Compound; Space group; Theory; Bulk modulus [GPa]
tetragonal ordered Mg0.5Zn0.5O; I41/amd; r2SCAN+rVV10; 183
cubic ordered Hg0.25Zn0.75Se; P-43m; r2SCAN+rVV10; 64
rhombohedral ordered Sn0.5Ge1.5O3; R3; r²SCAN; 40
orthorhombic AcI3; Cmcm; r2SCAN+rVV10; 20
monoclinic RbZn3GaS5; C2; r²SCAN; 48
Mg2RhGe; P63/mmc; LDA; 104
tetragonal Pd4Ag5; I4/mmm; r²SCAN; 136
trigonal BiRhWO6; P3; r²SCAN; 89
monoclinic ordered AgAlTe1.5S0.5; C2; r2SCAN+rVV10; 52
rhombohedral Pb3LaRhTi3O12; R3; r²SCAN; 147
rhombohedral CsK3LaBi3S8; R-3m; r²SCAN; 41
Sr6Ge5N2; Pmmn; r²SCAN; 49